Computed values

| compound | case | functional | remark | result |
|---|---|---|---|---|
| amorphous HfO2 with 6.7 OH per nm² | MoO2Cl2 adsorbed on a full inhibitor layer of butanethiol (bound by BuSH + OH* → C4H9S* + H2O; 3.3 per nm²), 1.19 nm² cell, gas at 10 Pa | transition-state theory on HSE06-D3(BJ)//r2SCAN+rVV10 | not checked against measurements; one patch of a glass that a learned potential made; with estimated vibrations | lg θeq for molecular adsorption at 400 °C, with no reactions considered -3.8 |
| amorphous SiO2 with 4.1 OH per nm² | RuO4 adsorbed on a full inhibitor layer of trimethoxy(phenyl)silane (bound by SiPh(OMe)3 + H* → SiC8H11O2* + CH4O; 2.1 per nm²), 1.45 nm² cell | HSE06-D3(BJ)//r2SCAN+rVV10 | not checked against measurements; one patch of a glass that a learned potential made; the slab has a lower form | molecular adsorption energy (negative if bound) -0.55 eV |
| fragmentation of a free NBr molecule into N⁺ + Br⁻ by inelastic electron scattering | - | PBE0-D3(BJ)//ωB97X-D3(BJ) | not checked against measurements | thermochemical reaction threshold ΔE(0 K) 13.80 eV |
| N on O's site in amorphous In-Ga-Zn oxide (In:Ga:Zn = 2:3:1) | at an O site originally bonded to Ga at 1.86 Å, In at 2.05 Å, Ga at 2.23 Å | HSE06 | a learned potential made the glass; not checked against measurements, and a related check on crystals missed; the RPA puts such levels lower in energy; one site in one model; may include the glass's own relaxation | transition level (+1/-1) below Ec 0.87 eV |
| reaction Si2* → 2 Si* on Ni-terminated δ-Ni2Si(100) (axes b < a < c) | - | optB88-vdW//rev-vdW-DF2 | the same calculation in rev-vdW-DF2 missed its lab check; the saddle has no imaginary mode on a rigid slab | Ea from the adsorbed reactant 0.34 eV |
| the gas-phase dissociative ionization e⁻ + ZnMe(SiCl3) → Zn(SiCl3)⁺ + CH3 + 2 e⁻ | - | ωB97M-V//ωB97X-D3(BJ) | not checked against measurements | thermochemical reaction threshold ΔE(0 K) 10.30 eV |
| interstitial Al in a-SiCN:H with 39 at.% H | charge state +1, averaged over cells | PBEsol on r2SCAN geometries | not checked against measurements; the glass is a bond-switching model; a lower path may be missing | diffusion barrier for 10 Å of travel starting at the global-minimum site 3.09 eV |
| amorphous InGaZnO4 of low density (4.75 g/cm³) | O atom (bonded to 2 In and 2 Zn; 3.26 Å from the defect) at interstitial H (charge +1; as a hydroxyl; nearest metals Zn at 2.4 Å, In at 2.5 Å, Zn at 2.8 Å, Zn at 2.9 Å and Ga at 3.2 Å) | LAK on r2SCAN geometries | such values missed their lab check; a learned potential made the glass; includes a lasting rearrangement of the glass | C_Q (e²qQ/h) of ¹⁷O -2.61 MHz |
| amorphous In-Zn oxide (In:Zn = 1:1) | O atom (bonded to 3 In; 2.88 Å from the defect) at interstitial H (charge +1; as a hydroxyl; nearest metals In at 2.5 Å, In at 2.6 Å, In at 2.9 Å, In at 3.2 Å and Zn at 3.2 Å) | HSE06 on r2SCAN geometries | such values missed their lab check; a learned potential made the glass; includes a lasting rearrangement of the glass | C_Q (e²qQ/h) of ¹⁷O 5.14 MHz |
| amorphous In-Ga-Zn oxide (In:Ga:Zn = 1:3:2) | O atom (of those within 4 Å) whose 1s level changes most at an O vacancy (charge 0) | r2SCAN with a full core hole | such values missed their lab check; a learned potential made the glass | centre of gravity of the oxygen K-edge absorption spectrum in the range 528–548 eV (broadened by 1 eV, calibrated to the experimental ZnO peak), mean for the 4 sites with 2 Ga and 1 Zn nearest neighbours 538.80 eV; centre of gravity of the oxygen K-edge absorption spectrum in the range 528–548 eV (broadened by 1 eV, calibrated to the experimental ZnO peak), mean for the 3 sites with 1 Ga and 3 Zn nearest neighbours 538.76 eV; centre of gravity of the oxygen K-edge absorption spectrum in the range 528–548 eV (broadened by 1 eV, calibrated to the experimental ZnO peak), mean for the 3 sites with 1 In and 2 Ga nearest neighbours 538.54 eV; spectral center of mass of the oxygen K-edge XAS within 528–548 eV, after 1 eV broadening and alignment to the measured ZnO peak, mean over the 3 oxygen sites whose bonded neighbors are 1 indium, 2 gallium and 1 zinc 538.64 eV; O K-edge XAS onset shift vs. the same atom without the defect (mean of 16 sites) -0.17 eV; defect-induced shift of the O K-edge XAS onset for the same atom (lowest of 16 sites) -0.74 eV |
| N2H4 adsorbed on Ru(0001) precovered with 5.9 O per nm² | 1.02 nm² cell | r2SCAN+rVV10//rev-vdW-DF2 | the same calculation in rev-vdW-DF2 missed its lab check on clean surfaces | adsorption energy E_ads (negative = bound) -1.90 eV; change in E_ads with respect to the pristine surface (positive = less strongly bound) 0.02 eV |
| gas-phase reaction W(CO)4 → W(CO)3 + CO | - | a collision-limit estimate on CCSD(T)//PBE0-D3(BJ) | not checked against measurements | log10 of an upper bound on the high-pressure rate constant in s⁻¹ at 200 °C -1.3; log10 of an upper bound on the high-pressure rate constant in s⁻¹ at 300 °C 2.0; log10 of an upper bound on the high-pressure rate constant in s⁻¹ at 400 °C 4.3 |